Calculated properties

As measured, bulk AlP (F-43m) has a smallest direct gap of 3.6 eV (298 K).
Task: estimate the hybrid DFT (HSE06) result for a zinc-blende AlP(1 1 0) slab (space group F-43m) (t_film = 9.7 Å).
Answer: theoretical lowest direct band-gap energy E_dir 1.992 eV